First-principles data

Calculations on YMgPdPt (F-43m) with r2SCAN yield a formation energy of -0.95 eV/atom. Calculations on La6C2NS3 (C2/m) with r2SCAN yield a formation energy of -1.56 eV/atom. With r2SCAN, we obtain for Cs2Rb3PuO6 (C2/m) a formation energy of -2.04 eV/atom. Calculations on CaPtP2 (P2/m) with r2SCAN yield a formation energy of -1.02 eV/atom. With r2SCAN, we obtain for CoInAl4 (Pmma) a formation energy of -0.17 eV/atom. Calculations on In9Sn2Bi (P4/mmm) with r2SCAN yield a formation energy of 0.06 eV/atom. With r2SCAN+rVV10, we obtain for Y2InSe (R-3m) a formation energy of -1.31 eV/atom. Calculations on Gd3Ag2Al7 (R-3m) with r2SCAN yield a formation energy of -0.49 eV/atom.